DFT results

| formula | space group | system | functional | remark | result |
|---|---|---|---|---|---|
| titanium palladium nickel germanide TiPd4Ni3Ge4 | No. 111 | (001) face, 12.8 Å film | PBEsol | - | surface energy 0.95 J/m² |
| YPd2Ga | - | (100) film, about 7 Å thick, with Si for the outermost Ga | HSE06 | - | work function 4.21 eV |
| W3MoC4 | P-6m2 | (11-20) surface, 4.3 Å film | PBEsol | - | surface energy 4.12 J/m² |
| fluorite-type PtSn2 | Fm-3m | Ti substituting for Sn, 1 in 16 | PBEsol | - | density of states within about 0.4 eV of the Fermi level 0.386 states/eV per atom |
| BeP2 (beryllium diphosphide) | No. 15 | Co-for-P substitution (site 1 of 5), 1 in 48 | GW (G0W0 from r2SCAN) | doubtful: the step to a band edge, which was taken from another method's bands, may not hold here | calculated widest gap near the Fermi level 1.064 eV; calculated gap between filled and empty levels 1.064 eV |
| Ga5NAs4 | No. 44 | neutral Ga vacancy (next to 1 N), 30-atom cell, from the pure elements | LDA | doubtful: it includes the strain energy of another functional's geometry | formation energy 3.27 eV |
| Ni3Sn-type La3Al | - | (0001) face, 5.4 Å film | PBEsol | - | surface energy 0.88 J/m² |
| gold silver fluoride AuAgF6 | No. 149 | Cu-for-Ag substitution, 1 in 6 | r²SCAN | - | lattice constant a 5.111 Å; lattice constant c 5.032 Å; mean distance from the doped site to its 6 nearest neighbours 2.002 Å; change in volume per atom -3.076 % |